DFT results

Task: estimate the HISS+SOC result for ZnCd3S2Te2 (Fmm2).
Answer: calculated smallest direct gap 1.538 eV